According to GGA-PBEsol, the (010) surface of FeB-type TiSi (Pnma) (9.1 Å film) has a N(E) within ~0.2 eV of EF of 0.587 states/eV per atom.

At the GGA-PBEsol level, the (100) surface of Co2Al3 (C2/m) (7.4 Å film) (remark: doubtful: the cells may differ in a second way, such as a distortion that only some of them made, so their differences needn't come from the stated change) shows a N(E) within ~0.2 eV of EF of 0.592 states/eV per atom.